1. Cs2Li3InS4 (I-42d): r2SCAN crystal density 3.50 g/cm^3, formation energy with respect to competing phases -34 meV/atom, cohesive energy E$_c$ 3.44 eV per atom
2. Lu$_2$Y$_3$P$_4$ (C2/m): r2SCAN crystal density 5.70 g/cm^3, formation energy with respect to competing phases 33 meV/atom, cohesive energy E$_c$ 5.45 eV per atom, DOS at the Fermi level 0.25 per eV per atom
3. K2PtSb2 (Cmcm): PBE crystal density 5.08 g/cm^3, formation energy with respect to competing phases 28 meV/atom, cohesive energy E$_c$ 2.97 eV per atom, DOS at the Fermi level 0.67 per eV per atom
4. TbOBr (P4/nmm): PBE crystal density 6.00 g/cm^3, formation energy with respect to competing phases -78 meV/atom